* Pb2Zn3STe4 (R3m): DFT (PBEsol) formation energy from the elements -0.3 eV per atom
* orthorhombic AgZnIn2 (Amm2): rev-vdW-DF2 (remark: doubtful: it includes the strain energy of another functional's geometry) formation energy from the elements 0.0 eV per atom
* monoclinic PbCd3Se2Te2 (Cm): PET-OMAD-S (machine-learned potential) formation energy from the elements -0.4 eV per atom
* trigonal CaCu2S2 (P-3m1): PBEsol+D3 formation energy from the elements -1.0 eV per atom